Calculated properties

Formula, System, Method, Remark, "ETS(covered) − ETS(clean), both relative to the gas phase [eV]"
reaction NiCp(NO)* → Ni(cyclo[CCHCHCHCH])(NO)* + H* on Ni/Si-terminated NiSi(111) precovered with 1.9 (Cp) per nm², 1.54 nm² of surface per periodic cell, r2SCAN+rVV10//rev-vdW-DF2, the same calculation in rev-vdW-DF2 missed its lab check on clean surfaces' barriers; the clean surface's cell may differ in width, 0.05
the reaction Ir(CH2CHCH2)(CO)3* → Ir(CO)3* + CH2CHCH2* on Ir(111) precovered with 3.1 CH2CHCH2 per nm², 1.61 nm² cell, optB88-vdW//rev-vdW-DF2, "the same calculation in rev-vdW-DF2 missed its lab check on clean surfaces' barriers; the barrier may be far too high, as the path may not begin at the reactant's lowest pose; the clean surface was searched harder than the layer", 0.93
Mo(C6H6)(CO)3* → Mo(CO)3* + C6H6* on NH-precovered Mo(110) (9.1 NH/nm²), 1.75 nm² of surface per periodic cell, rev-vdW-DF2, "this method missed its lab check on clean surfaces' barriers; counts from the reactant's rearranged layer; the top may be too high, as its layer is in a higher form than the reactant's; only an estimate, as no saddle converged; the clean surface's value is doubtful", 2.54
reaction Sc(Me-amd)Cp2* → ScCp2* + Me-amd* on Al/Sc-terminated Al3Sc(111) precovered with 2.5 CH3CH(CH2)CH3 per nm², "2.03 nm² cell, Me-amd: N,N'-dimethylacetamidinate", RPBE//rev-vdW-DF2, "the barrier may be far too high, as the path may not begin at the reactant's lowest pose; the clean surface's value is doubtful; it binds differently on the clean surface", 3.18